First-principles data

WC run on Al5 Sr2 Zn3 (space group P-4m2, #115) (remark: doubtful) finished: mean density of states in a window of roughly ±0.2 eV centred on EF = 0.352 states/eV per atom